Calculated properties

formula & symmetry & case & functional & remark & result \\
\hline
Ru3Co2NiAl2 & #123 & - & PBEsol+DMFT & - & maximum dynamically screened moment of a d shell in the paramagnetic state 0.641 μB; maximum instantaneous local moment of a d shell 1.605 μB; effective mass enhancement 1.798 \\
Hf2Ni2Au & #127 & -3% (100) biaxial strain & PBEsol+DMFT & - & maximum dynamically screened moment of a d shell in the paramagnetic state 0.024 μB; maximum instantaneous local moment of a d shell 1.027 μB; effective mass enhancement 1.068 \\
ordered TiVSi2As1.5P0.5 & #107 & - & PBEsol+DMFT & - & maximum dynamically screened moment of a d shell in the paramagnetic state 0.134 μB; maximum instantaneous local moment of a d shell 1.821 μB; effective mass enhancement 1.141 \\
CoNiAl5 & #160 & - & PBEsol+DMFT & - & maximum dynamically screened moment of a d shell in the paramagnetic state 0.330 μB; maximum instantaneous local moment of a d shell 1.395 μB; effective mass enhancement 1.458 \\
FeB-type TiSi & Pnma & +3% shear strain between [010] and [001] & PBEsol+DMFT & - & maximum dynamically screened moment of a d shell in the paramagnetic state 0.076 μB; maximum instantaneous local moment of a d shell 1.638 μB; effective mass enhancement 1.138 \\
Mn4FeNi3 & #47 & - & PBEsol+DMFT & - & maximum dynamically screened moment of a d shell in the paramagnetic state 3.484 μB; maximum instantaneous local moment of a d shell 3.647 μB \\
Cs2NbBr2I4 & I4/mmm & - & PBEsol+DMFT & - & maximum dynamically screened moment of a d shell in the paramagnetic state 0.984 μB; maximum instantaneous local moment of a d shell 1.720 μB \\
RuCuAl4 & C2/m & - & PBEsol+DMFT & - & maximum dynamically screened moment of a d shell in the paramagnetic state 0.040 μB; maximum instantaneous local moment of a d shell 1.385 μB; effective mass enhancement 1.067 \\
Fe4Ni3 & I4/mmm & - & PBEsol+DMFT & - & maximum dynamically screened moment of a d shell in the paramagnetic state 2.023 μB; maximum instantaneous local moment of a d shell 2.501 μB \\
VCo3Pd2 & #12 & with the lattice vectors of VCo3Ni2 & PBEsol+DMFT & - & maximum dynamically screened moment of a d shell in the paramagnetic state 0.364 μB; maximum instantaneous local moment of a d shell 1.854 μB; effective mass enhancement 1.545 \\
HfRhSn & #62 & - & PBEsol+DMFT & - & maximum dynamically screened moment of a d shell in the paramagnetic state 0.069 μB; maximum instantaneous local moment of a d shell 1.194 μB; effective mass enhancement 1.058 \\
Gd2CoAl4Ge2 & #139 & - & PBEsol+DMFT & - & maximum dynamically screened moment of a d shell in the paramagnetic state 0.027 μB; maximum instantaneous local moment of a d shell 1.297 μB; effective mass enhancement 1.048 \\
VTaFe4 & #216 & - & PBEsol+DMFT & - & maximum dynamically screened moment of a d shell in the paramagnetic state 0.814 μB; maximum instantaneous local moment of a d shell 2.055 μB; effective mass enhancement 2.029 \\
CrPd2 & #63 & - & PBEsol+DMFT & not the ground state & maximum dynamically screened moment of a d shell in the paramagnetic state 4.247 μB; maximum instantaneous local moment of a d shell 4.350 μB \\
Cr3Ir7 & #12 & - & PBEsol+DMFT & - & maximum dynamically screened moment of a d shell in the paramagnetic state 1.361 μB; maximum instantaneous local moment of a d shell 2.432 μB; effective mass enhancement 1.902 \\
V8Pt & #139 & - & PBEsol+DMFT & - & maximum dynamically screened moment of a d shell in the paramagnetic state 0.229 μB; maximum instantaneous local moment of a d shell 1.897 μB; effective mass enhancement 1.280 \\
CoPdB2 & #14 & -2% [010] uniaxial strain & PBEsol+DMFT & - & maximum dynamically screened moment of a d shell in the paramagnetic state 0.162 μB; maximum instantaneous local moment of a d shell 1.430 μB; effective mass enhancement 1.273 \\
MgMoIr2 & P4/mmm & - & PBEsol+DMFT & - & maximum dynamically screened moment of a d shell in the paramagnetic state 0.092 μB; maximum instantaneous local moment of a d shell 1.756 μB; effective mass enhancement 1.044 \\
FeNi7B4 & Cmm2 & +3% shear strain between [001] and [010] & PBEsol+DMFT & - & maximum dynamically screened moment of a d shell in the paramagnetic state 0.989 μB; maximum instantaneous local moment of a d shell 1.965 μB; effective mass enhancement 1.741 \\
Ti6ZnSn & P4/mmm & -0.75% biaxial strain in the (001) plane & PBEsol+DMFT & - & maximum dynamically screened moment of a d shell in the paramagnetic state 0.258 μB; maximum instantaneous local moment of a d shell 1.708 μB; effective mass enhancement 1.289 \\
Zn7CuO8 & #123 & -2% (110) biaxial strain & PBEsol+DMFT & - & maximum dynamically screened moment of a d shell in the paramagnetic state 0.915 μB; maximum instantaneous local moment of a d shell 0.959 μB \\
TiNb2Mo3 & #65 & (010) biaxial strain, ε_∥ = +1.5%, ε_⊥ = 0 & PBEsol+DMFT & - & maximum dynamically screened moment of a d shell in the paramagnetic state 0.162 μB; maximum instantaneous local moment of a d shell 1.777 μB; effective mass enhancement 1.137 \\
Pt2NiSi3 & #160 & - & PBEsol+DMFT & - & maximum dynamically screened moment of a d shell in the paramagnetic state 0.061 μB; maximum instantaneous local moment of a d shell 0.987 μB; effective mass enhancement 1.138 \\
Mn2NiMg3 & #123 & - & PBEsol+DMFT & - & maximum dynamically screened moment of a d shell in the paramagnetic state 3.365 μB; maximum instantaneous local moment of a d shell 3.503 μB \\
Cr3In & #223 & - & PBEsol+DMFT & - & maximum dynamically screened moment of a d shell in the paramagnetic state 0.397 μB; maximum instantaneous local moment of a d shell 2.150 μB; effective mass enhancement 1.491 \\
Co3Rh2PtNi2 & #8 & - & PBEsol+DMFT & - & maximum dynamically screened moment of a d shell in the paramagnetic state 1.202 μB; maximum instantaneous local moment of a d shell 1.777 μB; effective mass enhancement 2.482 \\
Fe2B & I4/mcm & -1.2% biaxial strain in the (001) plane & PBEsol+DMFT & - & maximum dynamically screened moment of a d shell in the paramagnetic state 0.789 μB; maximum instantaneous local moment of a d shell 1.901 μB; effective mass enhancement 1.988 \\
BaMnSb2 & #129 & with the lattice vectors of SrMnSb2 & PBEsol+DMFT & - & maximum dynamically screened moment of a d shell in the paramagnetic state 4.652 μB; maximum instantaneous local moment of a d shell 4.692 μB \\
IrPd8 & #139 & with the lattice vectors of IrFe8 & PBEsol+DMFT & - & maximum dynamically screened moment of a d shell in the paramagnetic state 0.052 μB; maximum instantaneous local moment of a d shell 0.735 μB; effective mass enhancement 1.067 \\
Pd3Al5 & #47 & - & PBEsol+DMFT & - & maximum dynamically screened moment of a d shell in the paramagnetic state 0.007 μB; maximum instantaneous local moment of a d shell 0.711 μB; effective mass enhancement 1.005 \\
FePt4Pd4 & I4/mmm & - & PBEsol+DMFT & - & maximum dynamically screened moment of a d shell in the paramagnetic state 3.007 μB; maximum instantaneous local moment of a d shell 3.121 μB \\
Co5CuAl4 & #123 & at p = 10 GPa & PBEsol+DMFT & - & maximum dynamically screened moment of a d shell in the paramagnetic state 0.312 μB; maximum instantaneous local moment of a d shell 1.387 μB; effective mass enhancement 1.517 \\